Simulation summary

GeAs₂Te₂ [C2/m, monoclinic] by HSE -> calculated band gap 0.00 eV
ScTeCl [Pmmn, orthorhombic] by HSE -> calculated band gap 0.99 eV
ZnHfN₂ [P3m1, trigonal] by an optimally tuned hybrid (PBE-based, with a spin-orbit correction) -> calculated difference between the minimum direct gap and the fundamental gap with the optimally tuned hybrid functional 0.33 eV
zinc selenate [Pnma, orthorhombic] by r²SCAN+rVV10 -> calculated density 4.72 g/cc, formation energy ΔEcp relative to the most competing phases -42 meV atom⁻¹, cohesion energy 3.71 eV per atom
Th₂Si(P₂O₇)₃ [P2₁, monoclinic] by r²SCAN -> calculated lowest direct bandgap 5.71 eV
CsBiS₂ [R3̄m, rhombohedral] by r²SCAN, of the electrons alone, at long wavelengths -> Δn 0.591, index of refraction (n) 2.647
Ba₂WO₅ [P4mm, tetragonal] by r²SCAN, of the electrons alone, at long wavelengths -> index of refraction (n) 1.903, Δn 0.091
ordered Hg₀.₂₅Cd₀.₇₅S [C2/m, monoclinic] by r²SCAN+rVV10 -> formation energy per atom -0.53 eV per atom
zinc telluride [Cmcm, orthorhombic] by r²SCAN+rVV10 -> photon-energy span of the hyperbolic band 0.15 eV, metric chroma (C*) 5, L* value 67, redness (a*) -1, b* component in CIE L*a*b* color space -5, lowest of the three principal plasma energies 2.61 eV
NiIr₇ [P6̄m2, hexagonal] by r²SCAN+rVV10 -> transport spin polarization (negative if minority spins dominate) 9 %, rms Fermi velocity 5.32 10⁵ m/s, minimum plasma energy ħω_p over all directions 5.34 eV, electron mean free path–resistivity product λρ_0 5.3 10⁻¹⁶ Ω m², minimum ρλ over the transport axes 4.4 10⁻¹⁶ Ω m², ρ × λ (worst-case axis) 8.7 10⁻¹⁶ Ω m²
caesium hexafluoronickelate(IV) [Fm3̄m, cubic] by r²SCAN+rVV10 -> magnetization M 0.00 Bohr magnetons per atom
Na₂SrTa₂O₇ [I4/mmm, tetragonal] by r²SCAN (remark: without LO-TO splitting) -> highest-frequency Γ mode without LO–TO splitting 809 cm-1